reaction Ir(EtCp)(cod)* + H* → Ir(cod)* + EtCpH* on Al/Ir-terminated IrAl(110), EtCpH: 1-ethylcyclopentadiene, cod: 1,5-cyclooctadiene; harmonic transition-state theory on RPBE//rev-vdW-DF2 (remark: the path may rise further; a lower path, on which other bonds change too, may exist; only an estimate, as no saddle converged); log10 k_fwd (s⁻¹ per site, unit coverages) at 200 °C -8.9; log10 k_fwd (s⁻¹ per site, unit coverages) at 300 °C -5.1; log10 k_fwd (s⁻¹ per site, unit coverages) at 400 °C -2.4; log10(k_rev/s⁻¹) at 300 °C, per site at unit coverages -14.9